Q: What does DFT (r2SCAN) give for He trapped at a vacancy of Ru in RuO2 in P42/mnm (He next to 6 O) (remark: run without spin, though r2SCAN would give the crystal moments)?
A: The shortest He-O distance is 2.14 Å and the distance of He from the nearest ideal Ru site (a vacated one) is 0.00 Å.